Compound  Symmetry  System  Functional  Remark  Calculated minimum direct band gap [eV]
C2H4O2SSe  Pc, monoclinic  pressure: 3 GPa  rev-vdW-DF2  -  2.988
Zr2NiS4  Cm, monoclinic  -1.5% strain applied along the [010] axis  HSE06  -  0.672
SnBi4S7  Cm, monoclinic  constrained to the GeBi4S7 lattice  HSE06  -  0.726
Cl  I4/m, tetragonal  -  HSE06+D3  doubtful: two programs disagree under rev-vdW-DF2  4.350